| crystal | system | method | remark | result |
|---|---|---|---|---|
| BCl3 adsorbed on bare Al(111) | coverage 0.91 per nm², intact | rev-vdW-DF2 | - | shortest interfacial B-Al bond, adsorbate B to substrate Al 2.22 angstrom |
| B2 adsorbed on Al-terminated θ-CuAl2(001) | - | rev-vdW-DF2 | - | nearest-neighbour B_ads–Al_surf distance 2.11 angstrom; boron–boron bond length in the adsorbate 1.54 angstrom |
| BBB adsorbed on Al-terminated Al3Ti(110) | - | rev-vdW-DF2 | the surface itself rearranges | nearest-neighbour B_ads–Al_surf distance 2.07 angstrom; nearest-neighbour B_ads–Ti_surf distance 2.20 angstrom; maximum B-B bond length within the adsorbate 1.67 angstrom |
| B_ad on TiAl(110) (γ phase, Al-terminated) | - | rev-vdW-DF2 | - | nearest-neighbour B_ads–Al_surf distance 2.12 angstrom; nearest-neighbour B_ads–Ti_surf distance 2.13 angstrom |